First-principles data

## Ba2Cu2O3 (C2/m), (111) surface
r2SCAN results
ionization potential: 3.5 eV

## Zr3PbN (Cmcm), (131) surface
r2SCAN results
work function Φ: 3.7 eV

## RbMoSbO₆ (Ima2)
r2SCAN results
lattice thermal conductivity along the most conductive direction at 300 K (BTE, r2SCAN): 2.43 W/(m·K)

## Li₃AlH₆ (lithium aluminum hexahydride) (R-3), temperature: 300, mass of: H, mass: 4.7
Boltzmann equation in r2SCAN, with H's mass set to 4.7 results
directionally averaged κ_L at 300 K from the r2SCAN phonon BTE with one element's mass altered: 4.51 W/(m·K)
phonon thermal conductivity κ_ph in the highest-κ direction at 300 K, from the Boltzmann equation with r2SCAN and a modified mass for one element: 4.57 W/(m·K)
lowest directional κ_L at 300 K (r2SCAN, phonon BTE, mass of one element altered): 4.47 W/(m·K)
κ_L,max/κ_L,min at 300 K (r²SCAN, BTE, mass of one element modified): 1.02
mean phonon thermal conductivity of the isotopically pure crystal at 300 K from the Boltzmann transport equation in r2SCAN, with the mass of one element altered: 4.52 W/(m·K)
average phonon linewidth-to-frequency ratio at 300 K from the r2SCAN Boltzmann transport equation with the mass of one element modified: 4.57 %